DFT results

Task: estimate the optB88-vdW//rev-vdW-DF2 result for the reaction CpH* → (Cp)* + H* on Al-terminated γ-TiAl(110) (remark: the same calculation in rev-vdW-DF2 missed its lab check).
Answer: activation barrier from the adsorbed reactant 0.75 eV and energy of the transition state relative to the gas-phase reactant 0.06 eV

Task: estimate the r2SCAN+rVV10//rev-vdW-DF2 result for the reaction CoCp(CO)2* → Co(cyclo[CCHCHCHCH])(CO)2* + H* on Al/Co-terminated CoAl(110) (remark: the same calculation in rev-vdW-DF2 missed its lab check; the program warned about an electronic state; it probably has a faster way to split; the slab's lower magnetic state isn't used).
Answer: activation barrier from the adsorbed reactant 0.08 eV

Task: estimate the optB88-vdW//rev-vdW-DF2 result for the decomposition of surface-bound SiHF2 to surface-bound SiF2 and hydrogen adatom on Mo(321) (remark: the same calculation in rev-vdW-DF2 missed its lab check).
Answer: activation barrier from the adsorbed reactant 0.17 eV

Task: estimate the optB88-vdW//rev-vdW-DF2 result for the reaction CH3NC(CH3)NCH2* → CH3NC(CH3)NCH* + H* on Ru(10-15) (remark: the same calculation in rev-vdW-DF2 missed its lab check).
Answer: activation barrier from the adsorbed reactant 0.88 eV and energy of the transition state relative to the gas-phase reactant -2.82 eV